When cubic double perovskite Cs2AgInBr6 is calculated with perturbation theory for the dielectric response (r2SCAN), the clamped-ion dielectric constant ε∞ for polaron modeling is 4.14.
When K3TaTe2Se2 (space group Fmm2) is calculated with perturbation theory for the dielectric response (r2SCAN), the clamped-ion dielectric constant ε∞ for polaron modeling is 4.48.
When BaAl2Te4 (space group P4/nbm) is calculated with perturbation theory for the dielectric response (r2SCAN), the clamped-ion dielectric constant ε∞ for polaron modeling is 6.17.
When MgSe2 (space group Pnnm) is calculated with perturbation theory for the dielectric response (r2SCAN), the clamped-ion dielectric constant ε∞ for polaron modeling is 6.37.
When NaZr2N3 (space group Immm) is calculated with r²SCAN, the clamped-ion dielectric constant ε∞ for polaron modeling is 8.79 and the zero-frequency permittivity ε(0) used in polaron modelling is 100.3.
When CaAl2Te4 (space group P4/nbm) is calculated with perturbation theory for the dielectric response (r2SCAN), the clamped-ion dielectric constant ε∞ for polaron modeling is 7.14.
When ternary skutterudite Ge3Ir2S3 (space group R-3) is calculated with r²SCAN, the clamped-ion dielectric constant ε∞ for polaron modeling is 12.06 and the zero-frequency permittivity ε(0) used in polaron modelling is 16.9.
When KScSeS (space group R-3m) is calculated with perturbation theory for the dielectric response (r2SCAN), the clamped-ion dielectric constant ε∞ for polaron modeling is 5.53.
We ran perturbation theory for the dielectric response (r2SCAN) on Ca2MgP2 (space group Cmc21) and found that its clamped-ion dielectric constant ε∞ for polaron modeling is 7.15.
We ran perturbation theory for the dielectric response (r2SCAN) on Zn5Sb2Br4 (space group C2) and found that its clamped-ion dielectric constant ε∞ for polaron modeling is 5.84.
We ran perturbation theory for the dielectric response (r2SCAN) on BaAg2S2 (space group P-3m1) and found that its clamped-ion dielectric constant ε∞ for polaron modeling is 6.48.
When KBaP (space group P63/mmc) is calculated with perturbation theory for the dielectric response (r2SCAN), the clamped-ion dielectric constant ε∞ for polaron modeling is 6.80.
We ran perturbation theory for the dielectric response (r2SCAN) on RbBaP (space group Pnma) and found that its clamped-ion dielectric constant ε∞ for polaron modeling is 5.98.